Calculated properties

hexagonal SrPtAg$_{4}$ in P$\bar{6}$m2 by SevenNet-l3i5 (machine-learned potential) => elastic constant C44 26.70 GPa, Poisson's ratio (Hill average) 0.340, longitudinal speed of sound in a polycrystal 3.460 km/s, transverse speed of sound in a polycrystal 1.702 km/s, elastic Debye temperature 204.6 K